Calculated properties

formula & symmetry & system & method & remark & result \\
\hline
(001)-oriented BaCaSn surface & Pnma, no. 62 & d_slab = 19.1 Å & HSE06 & - & valence band maximum below the vacuum level 2.52 eV \\
BiS3Y4 & Cmmm, no. 65 & - & optB88-vdW & - & calculated band gap 0.00 eV \\
S2Sc4Se & R-3m, no. 166 & - & HSE12s & - & electronic DOS in a window of about ±0.4 eV centered on the Fermi energy 0.476 states/eV per atom \\
Mn3Co4Pt & P4mm & neutral Pt vacancy, 32-atom cell, from the pure elements & PBEsol & doubtful & formation energy E_f 2.86 eV \\